DFT results

Formula  Space group  Method  Remark  E$_f$ [eV atom⁻¹]
Ga$_4$Cu$_4$Ca$_3$  I$\bar{4}$3m  vdW-DF3-opt1  doubtful: it includes the strain energy of another functional's geometry  -0.35
PdMoHf$_4$  P4/mmm  rev-vdW-DF2  doubtful: it includes the strain energy of another functional's geometry  -0.25